Simulation summary

Calculations on Ga2TeSe [P3m1] with r²SCAN+D3(BJ) yield an electron effective mass of 0.13 electron masses.